Compound, Symmetry, Case, Functional, Remark, Result
aqueous etching of the Si-P bond in a SiF3-PH2 cluster modelling P-doped silicon by anionic HF2⁻, -, "3 further explicit waters, etchant at 1 mol/L, associative path", PBE0-D3(BJ)/SMD//B3LYP-D4, "this method missed its lab check; rough, as its top isn't a saddle", "activation free energy at 25 °C (largest rise from the reactants or any earlier minimum) 34.5 kJ/mol; log₁₀(k_TST/s⁻¹) per bond (25 °C, [etchant] = 1 M) 6.7"
(V_O + F) near the interface of β-Ga2O3(-201) with overlying amorphous Al2O3, -, 1.1 Å into the amorphous Al2O3 from interface 1, r2SCAN, one site in one model; a lower structure may be missing; not checked against measurements, binding energy (positive if bound) relative to interstitial F 5.2 Å into the amorphous Al2O3 (Fermi level at the VBM of β-Ga2O3) 3.86 eV
α-Al2O3, R-3c, "C on Al's site next to Zr on Al's site, charge -1, spin 1/2, about C1 symmetry", HSE06, this charge is never the stable one, spin population summed over all Al atoms 0.02 electrons; spin population summed over all C atoms 0.69 electrons; spin population summed over all O atoms 0.20 electrons; spin population summed over all Zr atoms 0.08 electrons
hexagonal wurtzite ZnO(0001) surface hydroxylated with 5.6 bridge-bonded OH per nm², -, "reaction O-H* + Ta(NMe2)5 → O-Ta(NMe2)4* + HNMe2 (first ligand exchange), 1.08 nm² cell", r2SCAN+rVV10, this method missed its lab check on barriers; the polar slab has an unscreened field, E_a (relative to the adsorbed state) 0.26 eV; transition-state energy relative to the separated reactants -1.36 eV; activation energy of the reverse reaction starting from the adsorbed products 0.07 eV